{"compound": "Ba3(AsO4)2", "space_group": "R-3m", "system": "W on As's site", "method": "r2SCAN with HSE06 band edges", "ZPL for capture of a valence-band hole (initial charge state 0) [eV]": 4.99, "relaxation energy for hole capture in charge state 0 [eV]": 1.64, "average phonon energy ⟨ħω⟩ for hole trapping at a defect of charge 0 [meV]": 61, "lower bound on the Huang–Rhys factor S for hole capture in charge state 0": 27.0, "classical barrier height Eb for nonradiative h⁺ capture at q = 0 [eV]": 1.72, "emission peak energy for radiative hole capture in charge state 0 [eV]": 3.35}
{"compound": "pyrochlore lanthanum hafnium oxide", "space_group": "Fd-3m, no. 227", "system": "Nb_Hf center", "method": "r2SCAN with HSE06 band edges", "ZPL for capture of a valence-band hole (initial charge state 0) [eV]": 4.33, "relaxation energy for hole capture in charge state 0 [eV]": 1.11, "average phonon energy ⟨ħω⟩ for hole trapping at a defect of charge 0 [meV]": 68, "lower bound on the Huang–Rhys factor S for hole capture in charge state 0": 16.3, "classical barrier height Eb for nonradiative h⁺ capture at q = 0 [eV]": 2.34, "emission peak energy for radiative hole capture in charge state 0 [eV]": 3.22}
{"compound": "BiTa7O19", "space_group": "P-6c2", "system": "W on Ta's site, site 2c at 1/3 2/3 0", "method": "r2SCAN with HSE06 band edges", "ZPL for capture of a valence-band hole (initial charge state 0) [eV]": 3.47, "relaxation energy for hole capture in charge state 0 [eV]": 0.74, "average phonon energy ⟨ħω⟩ for hole trapping at a defect of charge 0 [meV]": 84, "lower bound on the Huang–Rhys factor S for hole capture in charge state 0": 8.7, "classical barrier height Eb for nonradiative h⁺ capture at q = 0 [eV]": 2.53, "emission peak energy for radiative hole capture in charge state 0 [eV]": 2.73}
{"compound": "triclinic Nb2O5 (niobia)", "space_group": "P1, no. 1", "system": "C_O center, site 1a: 0.44 0.32 0.56", "method": "r2SCAN with HSE06 band edges", "E_ZPL (electron capture, initial charge +2) [eV]": 1.72, "lattice relaxation energy for electron capture by the +2 charge state [eV]": 1.21, "mean phonon energy ħω for electron capture at q = +2 [meV]": 71, "lower bound on the HR factor for electron capture at charge +2": 17.0, "classical ΔEb for nonradiative electron capture at charge +2 [eV]": 0.05}
{"compound": "triclinic C22H8F8", "space_group": "P-1, no. 2", "system": "O_F center, 2i site at (0.24, 0.8, 0.23)", "method": "r2SCAN+rVV10 with HSE06 band edges", "ZPL for capture of a valence-band hole (initial charge state -1) [eV]": 1.76, "relaxation energy for hole capture in charge state -1 [eV]": 0.20, "average phonon energy ⟨ħω⟩ for hole trapping at a defect of charge -1 [meV]": 139, "emission peak energy for radiative hole capture in charge state -1 [eV]": 1.55, "emission bandwidth at room temperature for hole capture by a center of charge -1 [eV]": 0.40}
{"compound": "monoclinic BaPdP2O8", "space_group": "C2/m, no. 12", "system": "Ba_Pd center", "method": "r2SCAN with HSE06 band edges", "remark": "further charges may be stable", "E_ZPL (electron capture, initial charge -1) [eV]": 1.19, "lattice relaxation energy for electron capture by the -1 charge state [eV]": 0.62, "mean phonon energy ħω for electron capture at q = -1 [meV]": 96, "classical ΔEb for nonradiative electron capture at charge -1 [eV]": 0.13}
{"compound": "zinc-blende boron monoarsenide", "system": "As_B center", "method": "HSE06", "remark": "further charges may be stable", "E_ZPL (electron capture, initial charge +2) [eV]": 1.04, "lattice relaxation energy for electron capture by the +2 charge state [eV]": 0.11, "mean phonon energy ħω for electron capture at q = +2 [meV]": 45, "peak photon energy emitted if electron capture by the +2 charge state is radiative [eV]": 0.93, "full width at half maximum of the emission band at room temperature for electron capture at charge +2 [eV]": 0.20}
{"compound": "Sr2ScTaO6", "space_group": "P21/c", "system": "W on Ta's site", "method": "r2SCAN with HSE06 band edges", "remark": "further charges may be stable", "ZPL for capture of a valence-band hole (initial charge state 0) [eV]": 4.06, "relaxation energy for hole capture in charge state 0 [eV]": 0.97, "average phonon energy ⟨ħω⟩ for hole trapping at a defect of charge 0 [meV]": 86, "emission peak energy for radiative hole capture in charge state 0 [eV]": 3.09, "emission bandwidth at room temperature for hole capture by a center of charge 0 [eV]": 0.70}
{"compound": "B-type Sc2O3", "space_group": "C2/m", "system": "interstitial O", "method": "r2SCAN with HSE06 band edges", "E_ZPL (electron capture, initial charge +1) [eV]": 4.35, "lattice relaxation energy for electron capture by the +1 charge state [eV]": 1.49, "peak photon energy emitted if electron capture by the +1 charge state is radiative [eV]": 2.86, "full width at half maximum of the emission band at room temperature for electron capture at charge +1 [eV]": 0.76}
{"compound": "beta-WLa2O6", "system": "W_La center, site 4a: 0.07 0.08 0.92", "method": "r2SCAN with HSE06 band edges", "remark": "further charges may be stable", "ZPL for capture of a valence-band hole (initial charge state +1) [eV]": 3.54, "relaxation energy for hole capture in charge state +1 [eV]": 0.86, "average phonon energy ⟨ħω⟩ for hole trapping at a defect of charge +1 [meV]": 70, "emission peak energy for radiative hole capture in charge state +1 [eV]": 2.68, "emission bandwidth at room temperature for hole capture by a center of charge +1 [eV]": 0.62}
{"compound": "orthorhombic Hf2N2S", "space_group": "Immm, no. 71", "system": "Nb_Hf center", "method": "r2SCAN with HSE06 band edges", "remark": "further charges may be stable", "ZPL for capture of a valence-band hole (initial charge state 0) [eV]": 2.21, "relaxation energy for hole capture in charge state 0 [eV]": 0.58, "average phonon energy ⟨ħω⟩ for hole trapping at a defect of charge 0 [meV]": 64, "emission peak energy for radiative hole capture in charge state 0 [eV]": 1.63, "emission bandwidth at room temperature for hole capture by a center of charge 0 [eV]": 0.49}
{"compound": "orthorhombic barium vanadium nitride (Ba2VN3)", "space_group": "Cmce, no. 64", "system": "Ni_V center", "method": "r2SCAN with HSE06 band edges", "ZPL for capture of a valence-band hole (initial charge state 0) [eV]": 1.58, "relaxation energy for hole capture in charge state 0 [eV]": 0.45, "average phonon energy ⟨ħω⟩ for hole trapping at a defect of charge 0 [meV]": 100, "emission peak energy for radiative hole capture in charge state 0 [eV]": 1.14, "emission bandwidth at room temperature for hole capture by a center of charge 0 [eV]": 0.51}